Simulation summary

## GeN4SiZn2 in Pc, (010) biaxial strain, ε = -3%
revPBE+D3(BJ) results
CBM effective mass: 0.29 mₑ

## ordered K1.5Li1.5Bi in P-6m2
DFT (PBEsol) results
remark: doubtful: the gap is so narrow that the bands may be inverted
CBM effective mass: 0.05 mₑ

## AlN2P, two-dimensional crystal
DFT (PBE) results
CBM effective mass: 0.30 mₑ

## Ba2CsI2P in P-6m2
RPBE results
CBM effective mass: 0.42 mₑ

## GeO6SnZn2 in C2/m, ε_[001] = +2%, uniaxial
DFT (PBE) results
CBM effective mass: 0.21 mₑ

## As2B5P3 in R3m, (0001) biaxial strain, ε = +1%
r2SCAN meta-GGA results
CBM effective mass: 0.32 mₑ

## Ga2InN5Sc2 in R-3m
LAK results
CBM effective mass: 0.42 mₑ

## Al2Mg3O6 in R3m
r2SCAN+D4 results
CBM effective mass: 0.37 mₑ

## Al2GaN3 in P3m1
DFT-LDA results
CBM effective mass: 0.29 mₑ

## Zn2Al2O5 in P63/mmc
DFT (PBEsol) results
CBM effective mass: 0.30 mₑ

## demicheleite-(Br) (BiBrS), (100) plane strained biaxially by +3%, remaining dimensions unchanged
PBE+D3 results
CBM effective mass: 0.40 mₑ

## 4H-CSi in P6_3mc, (0001) biaxial strain, ε = -1.5%
PBEsol+D3 results
CBM effective mass: 0.34 mₑ
lab value: unstrained CSi (4H, P63mc): electron mass 0.36 m_e (conductivity)

## Ce3HfO8 in C2/m
DFT (PBEsol) results
remark: doubtful
CBM effective mass: 6.28 mₑ

## O6SnSr2Ti in Fm-3m, ε_[110] = +2%, uniaxial
DFT (PBE) results
remark: doubtful
CBM effective mass: 1.93 mₑ

## HfO6Pb2Zr in Pmm2, (001) biaxial strain, ε = +1%
DFT (PBEsol) results
CBM effective mass: 0.32 mₑ

## ordered Mg0.25Zn0.75Se in Cm
DFT (PBE) results
CBM effective mass: 0.11 mₑ